Within r2SCAN, orthorhombic Sn2(PO4)Cl (tin(II) chloride phosphate) (space group Ama2, #40) is found to have a theoretical smallest direct gap including spin–orbit coupling (SOC) of 2.98 eV.
WMo2Se2S4 (space group P3m1) was studied in r2SCAN+rVV10, where its theoretical smallest direct gap including spin–orbit coupling (SOC) equals 0.85 eV.
Sr2LaSbO6 (space group Pn-3) was studied in r2SCAN, where its theoretical smallest direct gap including spin–orbit coupling (SOC) equals 4.57 eV.
Within r2SCAN, orthorhombic LaWO4Cl (space group Pnma, #62) is found to have a theoretical smallest direct gap including spin–orbit coupling (SOC) of 3.81 eV.
monoclinic ordered Hg0.5Cd0.5O (space group C2/m, #12) was studied in r2SCAN, where its theoretical smallest direct gap including spin–orbit coupling (SOC) equals 1.01 eV.
Within r2SCAN, BiInO4 (space group P2/c) is found to have a theoretical smallest direct gap including spin–orbit coupling (SOC) of 0.28 eV.
Within r2SCAN+rVV10, monoclinic Tl4SiS4 (space group Cc, #9) is found to have a theoretical smallest direct gap including spin–orbit coupling (SOC) of 2.11 eV.
Th2O(PO4)2 (space group Cmce) was studied in r2SCAN, where its theoretical smallest direct gap including spin–orbit coupling (SOC) equals 5.66 eV.
Within r2SCAN, Hf3SiO8 (space group P-43m) is found to have a theoretical smallest direct gap including spin–orbit coupling (SOC) of 4.84 eV.
Within r2SCAN, monoclinic Ag2PbO2 (silver plumbite) (space group C2/c, #15) is found to have a theoretical smallest direct gap including spin–orbit coupling (SOC) of 1.84 eV.
Within r2SCAN+rVV10, orthorhombic BaSrMgSbP (space group Cmc2_1, #36) is found to have a theoretical smallest direct gap including spin–orbit coupling (SOC) of 1.02 eV.
Within r2SCAN, monoclinic Sr2Bi2O5 (space group P2_1/m, #11) is found to have a theoretical smallest direct gap including spin–orbit coupling (SOC) of 2.67 eV.
trigonal Th2N2Se (space group P-3m1, #164) was studied in r2SCAN, where its theoretical smallest direct gap including spin–orbit coupling (SOC) equals 1.88 eV.
Within r2SCAN+rVV10, W2MoSe2S4 (space group P-6m2) is found to have a theoretical smallest direct gap including spin–orbit coupling (SOC) of 1.16 eV.
Within r2SCAN+rVV10, Ag2HgSnSe2S2 (space group C2) is found to have a theoretical smallest direct gap including spin–orbit coupling (SOC) of 0.19 eV.
Within r2SCAN+rVV10, BaZnOTe (space group P63mc) is found to have a theoretical smallest direct gap including spin–orbit coupling (SOC) of 2.30 eV.
tetragonal Cu2ZnSnS4 (copper zinc tin sulfide) (space group P-42c, #112) was studied in r2SCAN, where its theoretical smallest direct gap including spin–orbit coupling (SOC) equals 0.45 eV.
Within r2SCAN, La6MgSn2S14 (space group P3) is found to have a theoretical smallest direct gap including spin–orbit coupling (SOC) of 2.67 eV.
orthorhombic NaIO2F2 (space group Cmcm, #63) was studied in r2SCAN, where its theoretical smallest direct gap including spin–orbit coupling (SOC) equals 5.00 eV.
phoenicochroite (lead chromate oxide) was studied in r2SCAN, where its theoretical smallest direct gap including spin–orbit coupling (SOC) equals 2.20 eV.
Within r2SCAN, elpasolite Cs2NaBiF6 (space group Fm-3m, #225) is found to have a theoretical smallest direct gap including spin–orbit coupling (SOC) of 4.69 eV.
monoclinic K2Sn2Se5 (space group C2/c, #15) was studied in r2SCAN+rVV10, where its theoretical smallest direct gap including spin–orbit coupling (SOC) equals 1.42 eV.
cubic LaAu3Sc4O12 (space group Im-3, #204) was studied in r2SCAN, where its theoretical smallest direct gap including spin–orbit coupling (SOC) equals 2.37 eV.
Within r2SCAN, tetragonal Ba3Bi2O6 (space group I4/mmm, #139) is found to have a theoretical smallest direct gap including spin–orbit coupling (SOC) of 0.96 eV.